Simulation summary

Compound; Symmetry; Functional; Result
TaWB2; Amm2, no. 38; r2SCAN meta-GGA; "density 14.92 g/cm³; energy above competing phases -7 meV/atom; cohesive energy 7.69 eV/atom; states at Fermi level 0.33 per eV per atom"
lithium potassium tungstate; P63, no. 173; r2SCAN meta-GGA; "density 3.99 g/cm³; energy above competing phases 15 meV/atom; cohesive energy 5.48 eV/atom"